When Ba(ClO3)2 (space group Fdd2) is calculated with a search for surface states (r2SCAN) (remark: may differ on a face or cut of like energy), the computed extent of unoccupied surface states into the band gap is 0.13 eV, the computed band gap narrowing due to occupied surface states is 0.11 eV and the computed total in-gap energy width of surface states is 0.24 eV.
When orthorhombic Sc3Mn4Ge4 (space group No. 71) (double counting: fixed, kelvin: 600) is calculated with r2SCAN+DMFT at 600 K with a fixed double counting, the magnetic-ion share of the DMFT DOS at the gap edge where that share is smaller (0 if gapless or if a wide band sets the gap) is 0.00 %.